Q: What does r2SCAN meta-GGA give for the (100) surface of Ta₁₁Ru [Immm, No. 71] (outermost layer Ta₁₁Ru, subsurface Ta₁₁Ru)?
A: The workfunction is 4.77 eV.